Relaxed structures from a DFT study of the gas-phase ligand exchange HfH3I + SiH4 → HfH4 + SiH3I

They can include metastable forms and fragments. Learned potentials proposed many of the starting structures.

The reactants' complex (7 H, 1 Hf, 1 I and 1 Si atoms, singlet), relaxed in ωB97X-D3(BJ):
10
pbc="F F F"
Hf 1.102 -0.606 -0.297
H 0.465 0.599 -1.557
H 0.725 -2.226 -1.103
H 0.453 -0.88 1.421
I 3.735 -0.201 -0.089
Si -1.329 0.682 0.334
H -2.045 1.6 -0.576
H -2.05 0.516 1.613
H 0.069 1.172 0.581
H -1.126 -0.656 -0.327
